| crystal | symmetry | method | result |
|---|---|---|---|
| CaCu2O4 | I41/a | DFT (r2SCAN) | lowest optical-branch frequency at the BZ center (negative for an imaginary mode) 172.6 cm⁻¹; orientation-averaged phonon thermal conductivity at 300 K 16.33 W/(m K); basal-plane (⊥ c) lattice thermal conductivity at T = 300 K 14.77 W/(m K); c-axis phonon thermal conductivity κ_ph at T = 300 K 19.45 W/(m K); κ_l,avg (300 K, no isotope scattering) 16.54 W/(m K) |
| Hf2SnS2Se4 | C2 | rVV10 | lowest optical-branch frequency at the BZ center (negative for an imaginary mode) 35.73 cm⁻¹ |